First-principles data

Q: What does r2SCAN meta-GGA give for Pr5In2As4 in I4/mmm, No. 139?
A: The G is 43 GPa and the elastic modulus is 107 GPa.

Task: estimate the r2SCAN meta-GGA result for W2CoSn in I4/mmm, No. 139.
Answer: E_f 0.17 eV atom⁻¹